Simulation summary

Sc2FeAl4Ge2 (001) (I4/mmm, No. 139), film thickness 9.4 Å by TM (remark: doubtful) -> density of states within about 0.2 eV of the Fermi level 0.325 states/eV per atom
V8Au (I4/mmm) by r2SCAN -> density of states within about 0.2 eV of the Fermi level 0.959 states/eV per atom
Ni5SiSe2 (I4/mmm, No. 139), two-dimensional crystal, 3 ML by HSE06+D3(BJ) -> density of states within about 0.2 eV of the Fermi level 0.390 states/eV per atom
ordered Ba0.5Sr0.5RuO3 (100) (I-42m, No. 121), film thickness 5.6 Å by PBEsol -> density of states within about 0.2 eV of the Fermi level 0.660 states/eV per atom, largest spin moment on one atom 0.000 μB, spin polarisation near the Fermi level -5.10 %
CoNi3Cu2 (0001) (P-3m1, No. 164), film thickness 6.1 Å by PBEsol -> density of states within about 0.2 eV of the Fermi level 1.580 states/eV per atom, spin polarisation near the Fermi level -74.60 %, largest spin moment on one atom 1.859 μB
BaLaPd2Sb2 (P-3m1), (11-20) surface, 4.6 Å film by PBEsol -> density of states within about 0.2 eV of the Fermi level 1.171 states/eV per atom
Ti3Ir2Ge3 (10-10) (P-62m, No. 189), film thickness 12.2 Å by r2SCAN -> density of states within about 0.2 eV of the Fermi level 0.809 states/eV per atom
Ag5Al3 (100) (C2/m, No. 12), film thickness 4.6 Å by TM -> density of states within about 0.2 eV of the Fermi level 0.382 states/eV per atom
Sc2Ni3Zn (10-10) (P6_3/mmc, No. 194), film thickness 12.9 Å by optB88-vdW -> density of states within about 0.2 eV of the Fermi level 0.693 states/eV per atom
Ca2Pd4InSn, (10-10)-oriented slab, thickness of about 8 Å, with substitution of the outermost Ca by Mg by r2SCAN -> density of states within about 0.2 eV of the Fermi level 0.430 states/eV per atom
CaMg3Zn (010) (P2_1/m, No. 11), film thickness 6.4 Å by HSE06 (remark: doubtful) -> density of states within about 0.2 eV of the Fermi level 0.451 states/eV per atom
W5Mo (110) (P4/mmm, No. 123), film thickness 4.5 Å by HSE06 (remark: doubtful) -> density of states within about 0.2 eV of the Fermi level 0.604 states/eV per atom
CaAu2GaGe (100) (P4/nmm, No. 129), film thickness 8.6 Å by HSE06 (remark: doubtful) -> density of states within about 0.2 eV of the Fermi level 0.392 states/eV per atom
D019 Ti3In (10-10) (P6_3/mmc, No. 194), film thickness 15.2 Å by v2-sregTM -> density of states within about 0.2 eV of the Fermi level 1.238 states/eV per atom
dinickel boride (001) (Pnma, No. 62), film thickness 9.3 Å by MS1 -> density of states within about 0.2 eV of the Fermi level 0.562 states/eV per atom
Fe3Pd5 (P4/mmm, No. 123) by r2SCAN -> density of states within about 0.2 eV of the Fermi level 0.582 states/eV per atom, spin polarisation near the Fermi level -58.92 %, largest spin moment on one atom 3.256 μB
HfPdCu (110) (I4mm, No. 107), film thickness 14.3 Å by WC (remark: doubtful) -> density of states within about 0.2 eV of the Fermi level 0.465 states/eV per atom
Ba5Ga (P4/mmm), (110) surface, 11.7 Å film by r2SCAN -> density of states within about 0.2 eV of the Fermi level 1.524 states/eV per atom
PdPtSb2 (P-3m1), (10-10) surface, 14.3 Å film by LDA -> density of states within about 0.2 eV of the Fermi level 0.417 states/eV per atom
In4PAs3 (R-3m), (10-10) surface, 3.4 Å film by LDA (remark: doubtful) -> density of states within about 0.2 eV of the Fermi level 0.441 states/eV per atom
Ti4FeZn (P4/mmm) by PBEsol+SOC -> density of states within about 0.2 eV of the Fermi level 0.688 states/eV per atom
HfTi2Ga2 (P4/mbm, No. 127) by HISS -> density of states within about 0.2 eV of the Fermi level 0.674 states/eV per atom
Pd3AgTe (010) (P2_1/m, No. 11), film thickness 9.4 Å by HISS -> density of states within about 0.2 eV of the Fermi level 0.267 states/eV per atom
WCo (11-20) (R-3m, No. 166), film thickness 8.0 Å by LDA -> density of states within about 0.2 eV of the Fermi level 1.320 states/eV per atom, spin polarisation near the Fermi level -7.54 %, largest spin moment on one atom 0.707 μB
NiBiTe (11-20) (P3m1, No. 156), film thickness 16.0 Å by r²SCAN+rVV10 -> density of states within about 0.2 eV of the Fermi level 0.434 states/eV per atom
Ti4NbN4 (100) (I4/m, No. 87), film thickness 6.7 Å by HSE03 -> density of states within about 0.2 eV of the Fermi level 0.468 states/eV per atom
CoNi4 (110) (I4/m, No. 87), film thickness 3.9 Å by PBEsol -> density of states within about 0.2 eV of the Fermi level 1.849 states/eV per atom, spin polarisation near the Fermi level -79.24 %, largest spin moment on one atom 1.802 μB
Sc2Pd3Au4 (C2/m), (100) surface, 8.6 Å film by LDA -> density of states within about 0.2 eV of the Fermi level 0.604 states/eV per atom
SrAu2Al2 (100) (I4/mmm, No. 139), film thickness 8.6 Å by PBEsol -> density of states within about 0.2 eV of the Fermi level 0.590 states/eV per atom
SrMgPdGe2 (100) (I-4m2, No. 119), film thickness 4.3 Å by HSE06 (remark: doubtful) -> density of states within about 0.2 eV of the Fermi level 0.401 states/eV per atom
CuIn (10-10) (P6/mmm, No. 191), film thickness 6.1 Å by BEEF-vdW (remark: doubtful) -> density of states within about 0.2 eV of the Fermi level 0.449 states/eV per atom
TiTcCoSn (F-43m, No. 216) by AM05 -> density of states within about 0.2 eV of the Fermi level 0.248 states/eV per atom, mean Fermi velocity 2.007 10⁵ m/s